{"compound": "underdense amorphous InGaZnO₄ of density 5.24 g/cm³", "system": "Zn atom (bonded to 4 O; 3.62 Å from the defect) at an O vacancy holding one H (charge +1; as H on metal; the missing O was bonded to 2 Ga and 1 Zn; nearest metals Ga at 1.8 Å, Zn at 2.0 Å, Ga at 2.7 Å, Zn at 3.1 Å and Zn at 3.6 Å)", "method": "DFT-r2SCAN", "remark": "such values missed their lab check; a learned potential made the glass", "quadrupole coupling C_Q of ⁶⁷Zn [MHz]": 32.8, "field-gradient asymmetry η": 0.10}